{"formula": "rhombohedral Cs5CuSb2", "sg": "R-3m", "xc": "HSE06", "computed bandgap [eV]": 1.47}